Within HSE, Cr$_{Hf}$ in HfO$_{4}$Zr (space group P2$_{1}$, monoclinic) (alloy with an ordered atomic arrangement) (remark: a further charge may be stable; this method missed its lab check) is found to have a highest stable defect charge state of 2 e.

Within DD-RSH-CAM, Cr$_{Ge}$ in alpha-GeTe (remark: a charge may not be stable; this method missed its lab check) is found to have a highest stable defect charge state of 0.00 e and a q$_{min}$ (lowest stable charge state) of -1 e.

Interstitial H in B4C (space group Cm) was studied in DD-RSH-CAM (remark: a lower state may be missing; this method missed its lab check), where its highest stable defect charge state equals 1 e and its q$_{min}$ (lowest stable charge state) equals -1 e.

P$_{Si}$ in 3C-CSi (space group F-43m, cubic) was studied in HSE (remark: a further charge may be stable; this method missed its lab check), where its highest stable defect charge state equals 1 e and its q$_{min}$ (lowest stable charge state) equals 0.00 e.

Within HSE, Sn$_{Y}$ in Al$_{3}$N$_{4}$Y (space group Cm, monoclinic) (alloy with an ordered atomic arrangement) (remark: a lower state may be missing; a further charge may be stable; this method missed its lab check) is found to have a highest stable defect charge state of 1 e and a q$_{min}$ (lowest stable charge state) of 0.00 e.

Within r2SCAN with HSE06 band edges, La on Al's site in GaAl7N8 (space group Cm) (an ordered alloy, on the 2a site with 4 N neighbours at a mean 1.90 Å) is found to have a highest stable defect charge state of 1 e and a q$_{min}$ (lowest stable charge state) of 0.00 e.

Within r2SCAN with HSE06 band edges, Ir$_{Zn}$ in GaInO$_{4}$Zn (space group R3m, rhombohedral) (remark: a further charge may be stable) is found to have a highest stable defect charge state of 3 e and a q$_{min}$ (lowest stable charge state) of 0.00 e.

Within HSE, P$_{Hf}$ in zircon-type HfO$_{4}$Si (remark: this method missed its lab check) is found to have a highest stable defect charge state of 1 e and a q$_{min}$ (lowest stable charge state) of -3 e.

F$_{i}$ in cuprite (Cu$_{2}$O) was studied in r2SCAN with HSE06 band edges (remark: a lower state may be missing; a further charge may be stable), where its highest stable defect charge state equals 0.00 e and its q$_{min}$ (lowest stable charge state) equals -1 e.

Sb$_{Mg}$ in tetragonal F$_{2}$Mg was studied in HSE, where its highest stable defect charge state equals 3 e and its q$_{min}$ (lowest stable charge state) equals -3 e.

Cu$_{i}$ in monoclinic As$_{2}$Se$_{3}$ (space group P2$_{1}$/c, monoclinic) was studied in DD-RSH-CAM (remark: a lower state may be missing; a charge may not be stable; this method missed its lab check), where its highest stable defect charge state equals 2 e.

Sb$_{Ga}$ in zinc-blende AsGa (space group F-43m, cubic) was studied in HSE, where its highest stable defect charge state equals 2 e and its q$_{min}$ (lowest stable charge state) equals 0.00 e.

Within DD-RSH-CAM, Ce$_{Ti}$ in rutile O$_{2}$Ti (remark: not checked against measurements) is found to have a highest stable defect charge state of 2 e and a q$_{min}$ (lowest stable charge state) of 0.00 e.

Within DD-RSH-CAM, an erbium substitutional in cubic diamond (C) (remark: this method missed its lab check) is found to have a highest stable defect charge state of 2 e and a q$_{min}$ (lowest stable charge state) of -1 e.

Within r2SCAN with HSE06 band edges, P$_{Al}$ in zinc-blende AlAs is found to have a highest stable defect charge state of 2 e and a q$_{min}$ (lowest stable charge state) of -1 e.

Ru$_{Ba}$ in tetragonal BaO$_{3}$Ti was studied in r2SCAN with HSE06 band edges (remark: the perfect host is probably unstable at 0 K; a charge may not be stable; a further charge may be stable; the carriers may be the host's own), where its highest stable defect charge state equals 6 e.